{"compound": "Sr₂Rh₃Al", "space_group": "#166", "system": "on the lattice of Ca2Rh3Al", "method": "r²SCAN", "theoretical E_gap [eV]": 0.0}